| formula | space group | system | measured | theory | remark | result |
|---|---|---|---|---|---|---|
| CuPt-ordered Ga2AsSb | R3m | (11-20) surface, 8.5 Å film | - | PET-OMAD-S (machine-learned potential) | - | γ$_{surf}$ 0.52 J/m2 |
| ordered LiCl$_{0.75}$I$_{0.25}$ | R$\bar{3}$m, No. 166 | - | - | DFT (PBE) | - | atomic volume 19.6 A^3/atom |
| ordered Mg$_{0.75}$Zn$_{0.25}$Se$_{0.5}$S$_{0.5}$ | P4/mmm, No. 123 | - | - | DFT (PBEsol) | - | bulk modulus B 76 GPa |
| YPb3 | Pm-3m | - | formation enthalpy = -112.1 kJ/mol (direct isoperibol calorimetry) | PET-OMat-S (machine-learned potential) | - | E$_{form}$ -0.30 eV atom⁻¹ |
| alpha-CdSO4 | Pmn21 | (100) surface, 13.1 Å film | - | HSE06@PBE | - | ionisation energy 9.00 eV |
| PtTaAs$_{2}$Br$_{2}$ | Pm, No. 6 | 2D form, 1 monolayer | - | PBE+D3(BJ) | - | cleavage energy 0.44 J/m2 |
| ordered Mg$_{0.5}$Zn$_{0.5}$Se | R$\bar{3}$m, No. 166 | neutral Zn vacancy defect, 28-atom host supercell | - | DFT (r2SCAN) | doubtful | total magnetic moment per cell 0.119 Bohr magnetons; maximum atom-resolved spin moment 0.006 Bohr magnetons |
| CrMoSi$_{2}$ | P2$_{1}$, No. 4 | (001) facet, 9.4 Å thin film | - | PET-OMat-S (machine-learned potential) | - | γ$_{surf}$ 2.14 J/m2 |
| LiInO | P4/mmm, No. 123 | Cd-for-In substitution, 1 in every 8, with -1.5% equibiaxial strain parallel to (001) in the ordered crystal's frame | - | DFT (PBEsol) | - | ΔE$_{sub}$ 0.46 eV |
| ordered Hf$_{0.25}$Zr$_{0.5}$Ti$_{0.25}$O$_{2}$ | I$\bar{4}$, No. 82 | neutral Zr vacancy defect (4-fold site), 24-atom host supercell | - | revTPSS | - | total magnetic moment per cell 4 Bohr magnetons; maximum atom-resolved spin moment 0.430 Bohr magnetons |
| Ti$_{3}$TaN$_{4}$ | P$\bar{3}$m1, No. 164 | - | - | optB88-vdW | - | density of states N(E) averaged over approximately E$_{F}$ ± 0.4 eV 0.604 states/eV per atom |
| GeSb$_{2}$Se$_{4}$ | - | 2D form, at an in-plane biaxial strain of +2.4% | - | DFT (r2SCAN) | doubtful | electron affinity χ 5.94 eV |
| ZnSiN$_{2}$ (zinc silicon nitride) | R3m, No. 160 | neutral Zn vacancy defect, 28-atom host supercell | - | PBE+D4+U | doubtful | total magnetic moment per cell 2 Bohr magnetons |
| Ag$_{3}$Cd | Pm$\bar{3}$m, No. 221 | - | - | DFT (r2SCAN) | - | density 10.07 g/cm^3; mean nearest-neighbour distance 2.941 Å; mean bond length at the Cd site for 12-fold coordination 2.941 Å; mean bond length at the Ag site for 12-fold coordination 2.941 Å |
| ordered Sn$_{1.5}$Ge$_{0.5}$SiN$_{4}$ | Pm, No. 6 | B-for-Si substitution (site 1 of 2), 1 out of 4 | - | DFT (LDA) | - | ΔE$_{sub}$ 3.03 eV |
| ordered AlSb$_{0.5}$As$_{0.5}$ | P$\bar{4}$m2, No. 115 | - | - | PBE+D3(BJ) | - | calculated widest band gap in the vicinity of the Fermi level 0.723 eV; calculated E$_{gap}$ (HOMO-LUMO) 0.723 eV |
| MoFe | Pm$\bar{3}$m, No. 221 | - | - | EAM (force field) | - | alloy formation energy referenced to the Im$\bar{3}$m phases of molybdenum and iron -109.8 meV/atom |
| ordered Hf$_{0.5}$Zr$_{0.5}$SeTe | Pm, No. 6 | 2D form, number of layers: 2 | - | PBE+D3(BJ) | - | cleavage energy 0.49 J/m2 |
| Cu3Au-type Ni$_{3}$Mn | - | (111) facet, 8.2 Å thin film | - | DFT (PBE) | - | mean nearest-neighbour distance 2.486 Å; film thickness measured between the outermost atomic centers 6.308 Å; shortest interatomic distance 2.479 Å |
| CsNaCl2 | R-3m | (11-20) surface, 6.7 Å film | - | HSE06@PBE | - | calculated direct gap E$_{g}$,dir 5.218 eV |
| ordered W$_{0.5}$Mo$_{0.5}$Si$_{2}$ | C2/m, No. 12 | (100) facet, 15.6 Å thin film | - | DFT (PBE) | doubtful: it includes the strain energy of another functional's geometry | γ$_{surf}$ 2.43 J/m2 |
| LuAuSn | F-43m | (110) surface, 9.4 Å film | - | DFT (r2SCAN) | - | work function Φ 3.99 eV |
| BiSb$_{3}$SeTe$_{5}$ | Cm, No. 8 | (010) facet, 8.5 Å thin film | - | PET-OMat-S (machine-learned potential) | - | γ$_{surf}$ 0.20 J/m2 |
| Si$_{2}$CGe | Pmn2$_{1}$, No. 31 | (100) facet, 6.8 Å thin film | - | DFT (PBEsol) | - | ionisation energy 4.89 eV |
| rutile tin dioxide | - | (100) facet, 4.8 Å thin film | SnO2 (P42/mnm): electron affinity = 4.3 eV | DFT (PBEsol) | - | electron affinity χ 6.32 eV |
| Nb2P2SeS | Imm2 | - | - | RPBE | doubtful: it includes the strain energy of another functional's geometry | enthalpy of mixing ΔH$_{mix}$ from the Immm end members NbPSe and NbPS 13.62 meV/atom |
| Al$_{2}$NP | P3m1, No. 156 | Si-for-P substitution, Si doping level: 11.1% | - | DFT (PBEsol) | doubtful | total magnetic moment per cell 0.259 Bohr magnetons; maximum atom-resolved spin moment 0.036 Bohr magnetons |
| TlKI$_{2}$ | P4/mmm, No. 123 | - | - | DFT (PBE) | - | atomic volume 40.1 A^3/atom |
| YSe (yttrium monoselenide) | I4/mmm, No. 139 | neutral native Y interstitial, -2% biaxial (001) strain, 32-atom supercell, Y-rich conditions | - | DFT (LDA) | doubtful: it includes the strain energy of another functional's geometry | formation enthalpy 5.93 eV |
| AlGa$_{2}$As$_{3}$ | Cm, No. 8 | neutral Li interstitial defect, referenced to the elemental phases, 30 atoms per supercell, biaxial ε$_{∥}$ = -1% in (001) | - | DFT (PBEsol) | doubtful | formation enthalpy 0.32 eV |
| HgLi$_{2}$I$_{4}$ | P$\bar{4}$2m, No. 111 | - | - | DFT (PBE) | - | static k value 7.5 |
| VMnO$_{4}$ | Cmmm, No. 65 | Ti-for-vanadium substitution, Ti doping level: 25% | - | DFT (PBE) | - | total magnetic moment per cell 14.13 Bohr magnetons; maximum atom-resolved spin moment 2.718 Bohr magnetons |